At the DFT (LDA) level, Ge₅SiP₆ in No. 8 (-1.2% uniaxial deformation along [100]) (remark: doubtful: the gap is so narrow that the bands may be inverted) shows an electron effective mass of 0.26 m₀.